Computed values

We ran DFT-r2SCAN on Zn2Sr2O2SeS (space group P3m1) (at 300 K) and found that its 50% thermal conductivity accumulation frequency at 100 nm grain size is 75 cm^-1 and its 90% thermal conductivity accumulation frequency at 100 nm grain size is 167 cm^-1.
When Ti2NiO5 (space group Cmcm) (at 600 K) is calculated with r²SCAN+U, the 50% thermal conductivity accumulation frequency at 100 nm grain size is 96 cm^-1 and the 90% thermal conductivity accumulation frequency at 100 nm grain size is 388 cm^-1.
When GaNiLa3S7 (space group P63) (at 600 K) is calculated with DFT-r2SCAN, the 50% thermal conductivity accumulation frequency at 100 nm grain size is 37 cm^-1 and the 90% thermal conductivity accumulation frequency at 100 nm grain size is 101 cm^-1.
When Y2Se2S (space group Cmcm) (at 300 K) is calculated with DFT-r2SCAN, the 50% thermal conductivity accumulation frequency at 100 nm grain size is 92 cm^-1 and the 90% thermal conductivity accumulation frequency at 100 nm grain size is 223 cm^-1.
We ran DFT-r2SCAN on MoMn2P12 (space group C2/c) (at 600 K) and found that its 50% thermal conductivity accumulation frequency at 100 nm grain size is 137 cm^-1 and its 90% thermal conductivity accumulation frequency at 100 nm grain size is 237 cm^-1.
We ran DFT-r2SCAN on WMgYNaO6 (space group P21) (at 600 K) and found that its 50% thermal conductivity accumulation frequency at 100 nm grain size is 66 cm^-1 and its 90% thermal conductivity accumulation frequency at 100 nm grain size is 212 cm^-1.
When TeSe (space group P1) (at 600 K) is calculated with r²SCAN+rVV10, the 50% thermal conductivity accumulation frequency at 100 nm grain size is 33 cm^-1 and the 90% thermal conductivity accumulation frequency at 100 nm grain size is 56 cm^-1.
We ran r²SCAN+rVV10 on Cr3GaZn2Te8 (space group R-3m) (at 300 K) and found that its 50% thermal conductivity accumulation frequency at 100 nm grain size is 46 cm^-1 and its 90% thermal conductivity accumulation frequency at 100 nm grain size is 98 cm^-1.
When Ca3AsP (space group P21/c) (at 300 K) is calculated with r²SCAN+rVV10, the 50% thermal conductivity accumulation frequency at 100 nm grain size is 66 cm^-1 and the 90% thermal conductivity accumulation frequency at 100 nm grain size is 190 cm^-1.
When VAgCaO4 (space group Pnma) (at 300 K) is calculated with DFT-r2SCAN, the 50% thermal conductivity accumulation frequency at 100 nm grain size is 78 cm^-1 and the 90% thermal conductivity accumulation frequency at 100 nm grain size is 262 cm^-1.
We ran DFT-r2SCAN on ScNaP2S6 (space group Fdd2) (at 300 K) and found that its 50% thermal conductivity accumulation frequency at 100 nm grain size is 41 cm^-1 and its 90% thermal conductivity accumulation frequency at 100 nm grain size is 107 cm^-1.
When Y7LaO12 (space group I212121) (at 600 K) is calculated with DFT-r2SCAN, the 50% thermal conductivity accumulation frequency at 100 nm grain size is 64 cm^-1 and the 90% thermal conductivity accumulation frequency at 100 nm grain size is 163 cm^-1.
We ran r²SCAN+U on AgCrP2O8 (space group P-1) (at 300 K) and found that its 50% thermal conductivity accumulation frequency at 100 nm grain size is 95 cm^-1 and its 90% thermal conductivity accumulation frequency at 100 nm grain size is 296 cm^-1.
When MgSrBaS3 (space group Pnma) (at 300 K) is calculated with r²SCAN+rVV10, the 50% thermal conductivity accumulation frequency at 100 nm grain size is 53 cm^-1 and the 90% thermal conductivity accumulation frequency at 100 nm grain size is 181 cm^-1.
We ran r²SCAN+rVV10 on ordered Sn0.5Ge0.5Se (space group Pmc21) (at 600 K) and found that its 50% thermal conductivity accumulation frequency at 100 nm grain size is 45 cm^-1 and its 90% thermal conductivity accumulation frequency at 100 nm grain size is 102 cm^-1.
When Fe2Sr2LiN3 (space group C2/c) (at 300 K) is calculated with DFT-r2SCAN, the 50% thermal conductivity accumulation frequency at 100 nm grain size is 78 cm^-1 and the 90% thermal conductivity accumulation frequency at 100 nm grain size is 177 cm^-1.
When Eu4OCl6 (space group P63mc) (at 300 K) is calculated with r²SCAN+rVV10, the 50% thermal conductivity accumulation frequency at 100 nm grain size is 28 cm^-1 and the 90% thermal conductivity accumulation frequency at 100 nm grain size is 100 cm^-1.
We ran r²SCAN+rVV10 on Au6Cs4S5 (space group P31m) (at 300 K) and found that its 50% thermal conductivity accumulation frequency at 100 nm grain size is 20 cm^-1 and its 90% thermal conductivity accumulation frequency at 100 nm grain size is 46 cm^-1.
When Sr6Cr9O2S22 (space group R-3) (at 300 K) is calculated with DFT-r2SCAN, the 50% thermal conductivity accumulation frequency at 100 nm grain size is 41 cm^-1 and the 90% thermal conductivity accumulation frequency at 100 nm grain size is 127 cm^-1.
We ran DFT-r2SCAN on Y3IrO6 (space group R-3) (at 300 K) and found that its 50% thermal conductivity accumulation frequency at 100 nm grain size is 75 cm^-1 and its 90% thermal conductivity accumulation frequency at 100 nm grain size is 178 cm^-1.
We ran r²SCAN+U on MgMn2O4 (space group Imma) (at 300 K) and found that its 50% thermal conductivity accumulation frequency at 100 nm grain size is 113 cm^-1 and its 90% thermal conductivity accumulation frequency at 100 nm grain size is 304 cm^-1.
We ran r²SCAN+rVV10 on IrTe6Cl3 (space group R-3c) (at 300 K) and found that its 50% thermal conductivity accumulation frequency at 100 nm grain size is 38 cm^-1 and its 90% thermal conductivity accumulation frequency at 100 nm grain size is 96 cm^-1.
When ordered Mg0.5Zn0.5O (space group Pna21) (at 600 K) is calculated with DFT-r2SCAN, the 50% thermal conductivity accumulation frequency at 100 nm grain size is 89 cm^-1 and the 90% thermal conductivity accumulation frequency at 100 nm grain size is 231 cm^-1.
We ran DFT-r2SCAN on PdEuKO3 (space group C2/m) (at 300 K) and found that its 50% thermal conductivity accumulation frequency at 100 nm grain size is 64 cm^-1 and its 90% thermal conductivity accumulation frequency at 100 nm grain size is 193 cm^-1.
We ran DFT-r2SCAN on IrSiSe (space group P21/c) (at 300 K) and found that its 50% thermal conductivity accumulation frequency at 100 nm grain size is 86 cm^-1 and its 90% thermal conductivity accumulation frequency at 100 nm grain size is 151 cm^-1.
We ran DFT-r2SCAN on GaDy3S6 (space group Cmc21) (at 300 K) and found that its 50% thermal conductivity accumulation frequency at 100 nm grain size is 46 cm^-1 and its 90% thermal conductivity accumulation frequency at 100 nm grain size is 116 cm^-1.
We ran DFT-r2SCAN on Al2WO6 (space group P42/mnm) (at 600 K) and found that its 50% thermal conductivity accumulation frequency at 100 nm grain size is 112 cm^-1 and its 90% thermal conductivity accumulation frequency at 100 nm grain size is 367 cm^-1.
We ran DFT-r2SCAN on Sr2Sb2O5 (space group Pnma) (at 300 K) and found that its 50% thermal conductivity accumulation frequency at 100 nm grain size is 48 cm^-1 and its 90% thermal conductivity accumulation frequency at 100 nm grain size is 170 cm^-1.
We ran DFT-r2SCAN on ErSF (space group P4/nmm) (at 300 K) and found that its 50% thermal conductivity accumulation frequency at 100 nm grain size is 84 cm^-1 and its 90% thermal conductivity accumulation frequency at 100 nm grain size is 259 cm^-1.
When TiMnSr3O7 (space group I4mm) (at 300 K) is calculated with r²SCAN+U, the 50% thermal conductivity accumulation frequency at 100 nm grain size is 128 cm^-1 and the 90% thermal conductivity accumulation frequency at 100 nm grain size is 386 cm^-1.
We ran r²SCAN+rVV10 on CrAsS3 (space group Pnma) (at 600 K) and found that its 50% thermal conductivity accumulation frequency at 100 nm grain size is 97 cm^-1 and its 90% thermal conductivity accumulation frequency at 100 nm grain size is 173 cm^-1.
We ran r²SCAN+rVV10 on VBSe3 (space group R-3) (at 600 K) and found that its 50% thermal conductivity accumulation frequency at 100 nm grain size is 61 cm^-1 and its 90% thermal conductivity accumulation frequency at 100 nm grain size is 144 cm^-1.